DFT results

r²SCAN predicts that a (0 0 1) slab of MoGeSi [Cmcm, no. 63] (remark: on (001), next to Mo and Si) has an energy of H2's fragments side by side in r2SCAN of -0.50 eV.
r²SCAN+rVV10 predicts that NiSnF8 [P-1, no. 2] has a volume of 12 Å³ per atom.
r²SCAN gives a (3 1 0) slab of Pt8Al [C2/m, no. 12] a work function of 5.1 eV.
r²SCAN gives the (111) surface of TiAu12 [Im-3] a work function of 5.1 eV.